Computed values

A neutral tellurium monovacancy (site 1 of 2) in monoclinic Sc6Ge2PTe3 (space group C2/m) (36-atom cell, from the pure elements) was studied in LDA (remark: doubtful: it includes the strain energy of another functional's geometry), where its E_form equals 3.95 eV.
Neutral antisite lanthanum on the barium sublattice in tetragonal BaCa2LaNi (space group P4/mmm) (30-atom cell, from the pure elements) was studied in PET-OMAD-S (machine-learned potential), where its E_form equals 0.28 eV.
Within PET-OMat-S (machine-learned potential), a neutral molybdenum monovacancy in orthorhombic TaNb2Mo2Si10 (space group Fmmm) (45-atom cell, from the pure elements) is found to have an E_form of 4.67 eV.
A neutral Ge-on-I antisite (site 1 of 2) in Sr4GeTeI2 (space group P2/m) (32-atom cell, from the pure elements) was studied in GGA-PBEsol, where its E_form equals 3.25 eV.
Within r²SCAN, neutral antisite cadmium on the zinc sublattice (site 2 of 2) in trigonal MgCdZn4O6 (space group P3) (36-atom cell, from the pure elements) is found to have an E_form of 1.35 eV.
A neutral nickel monovacancy in tetragonal NiAg2Cu4 (space group I4mm) (35-atom cell, from the pure elements) was studied in r²SCAN, where its E_form equals 0.66 eV.
Within r2SCAN+D3(BJ)-ATM, neutral antisite chlorine on the selenium sublattice in a sheet of ScSeCl (36-atom cell, from the pure elements) (remark: doubtful: it includes the strain energy of another functional's geometry) is found to have an E_form of -0.14 eV.
Within r2SCAN+rVV10, a neutral carbon self-interstitial in hexagonal ZrCoC (space group P-62m) (27-atom cell, from the pure elements) (remark: doubtful: it includes the strain energy of another functional's geometry) is found to have an E_form of 0.10 eV.
Within HSE, neutral antisite tin on the palladium sublattice (12-fold site) in tetragonal Pd5SnGe (space group P4/mmm) (28-atom cell, from the pure elements) (remark: doubtful: it includes the strain energy of another functional's geometry) is found to have an E_form of 1.70 eV.
Within HSE, a neutral germanium monovacancy in tetragonal Hg2SnGeAs4 (space group I-4) (32-atom cell, from the pure elements) (remark: doubtful: it includes the strain energy of another functional's geometry) is found to have an E_form of 2.05 eV.
A neutral phosphorus monovacancy in tetragonal LaVNiP2 (space group I-4m2) (25-atom cell, from the pure elements) was studied in GGA-PBEsol, where its E_form equals 3.58 eV.
Neutral oxygen in an interstitial position in tetragonal Ca2MgZnBi4 (space group I-4m2) (32-atom cell, from the pure elements) was studied in r²SCAN, where its E_form equals -2.95 eV.
Within HSE, a neutral Lu vacancy in LuBiO4 (space group C2/c) (24-atom cell, from the pure elements) is found to have an E_form of 15.44 eV.
Neutral helium in an interstitial position in tetragonal Pd4CuGaAs (space group P4/mmm) (28-atom cell, from the pure elements) was studied in r2SCAN+D3(BJ)-ATM, where its E_form equals 1.38 eV.
Within PET-OMat-S (machine-learned potential), a neutral P vacancy (next to 5 Re) in Re3P4 (space group P-1) (35-atom cell, Re-rich) is found to have an E_form of 2.23 eV.
A neutral Te vacancy (next to 2 Bi and 4 In) in In3BiTe4 (space group I4/mmm) (32-atom cell, from the pure elements) was studied in PET-OMat-S (machine-learned potential), where its E_form equals 0.96 eV.
Neutral antisite palladium on the tungsten sublattice in tetragonal MgWPd6 (space group P4/mmm) (32-atom cell, from the pure elements) was studied in PET-OMAD-S (machine-learned potential), where its E_form equals 0.18 eV.
Within MACE-MPA-0 (machine-learned potential), neutral antisite iridium on the iron sublattice in tetragonal WFeIr6 (space group P4/mmm) (32-atom cell, from the pure elements) is found to have an E_form of 0.66 eV.
Within SevenNet-0 (machine-learned potential), a neutral nitrogen monovacancy (site 3 of 7) in monoclinic InGa7N7As (space group Pm) (32-atom cell, from the pure elements) (remark: doubtful: it relaxed to a cell whose proportions differ from the given one's by over 8%) is found to have an E_form of 1.93 eV.
Within HSE, a neutral hafnium monovacancy (site 1 of 2) in orthorhombic Hf3ZrRu4 (space group Pmmm) (32-atom cell, from the pure elements) (remark: doubtful: it includes the strain energy of another functional's geometry) is found to have an E_form of 4.63 eV.
Within PET-OMAD-S (machine-learned potential), neutral antisite niobium on the tungsten sublattice in tetragonal Nb2WMo (space group P4/mmm) (32-atom cell, from the pure elements) is found to have an E_form of 0.04 eV.
Neutral antisite silver on the tin sublattice in tetragonal Ag4SnSe5 (space group I4/m) (40-atom cell, from the pure elements) was studied in HSE (remark: doubtful: it includes the strain energy of another functional's geometry), where its E_form equals 1.65 eV.
Within r2SCAN+SOC, neutral antisite zirconium on the platinum sublattice in cubic Zr6PtPd (space group Pm-3) (32-atom cell, from the pure elements) is found to have an E_form of 3.33 eV.
A neutral carbon monovacancy (next to 2 Ta and 4 Ti) in orthorhombic Ti2TaNbC4 (space group Pmmm) (32-atom cell, from the pure elements) was studied in r2SCAN+SOC (remark: doubtful: it includes the strain energy of another functional's geometry), where its E_form equals 0.96 eV.
A neutral Sr vacancy (5-fold site) in Sr3OsO6 (space group P-1) (30-atom cell, from the pure elements) was studied in GGA-PBEsol (remark: doubtful: the cell, or its vacuum, may be too small for this result), where its E_form equals 4.23 eV.
A neutral arsenic monovacancy in monoclinic Ba2GeNAs (space group P2_1/m) (40-atom cell, from the pure elements) was studied in HSE (remark: doubtful: it includes the strain energy of another functional's geometry), where its E_form equals 2.47 eV.
Within MACE-MPA-0 (machine-learned potential), a neutral Sn-on-Mg antisite (4-fold site) in Mg4SnSiO8 (space group C2/m) (28-atom cell, from the pure elements) is found to have an E_form of 4.43 eV.
Within PET-MAD-S 1.6 (machine-learned potential), a neutral silicon monovacancy (site 5 of 6) in tetragonal Si11C (space group P-4m2) (48-atom cell, Si-rich) is found to have an E_form of 3.50 eV.
A neutral bismuth monovacancy in tetragonal Pd3Au4Bi (space group I4/mmm) (32-atom cell, from the pure elements) was studied in HSE (remark: doubtful: it includes the strain energy of another functional's geometry), where its E_form equals 1.29 eV.
A neutral tantalum monovacancy in tetragonal Ta2Pt9Ni (space group P4/mmm) (24-atom cell, from the pure elements) was studied in SevenNet-0 (machine-learned potential), where its E_form equals 2.96 eV.
Within HSE, neutral antisite titanium on the zinc sublattice in cubic TiNbZn4 (space group F-43m) (24-atom cell, from the pure elements) (remark: doubtful: it includes the strain energy of another functional's geometry) is found to have an E_form of 0.56 eV.
Within LDA, a neutral S vacancy (site 3 of 6) in Zn7S6Se (space group R3m) (42-atom cell, from the pure elements) (remark: doubtful: it includes the strain energy of another functional's geometry) is found to have an E_form of 4.43 eV.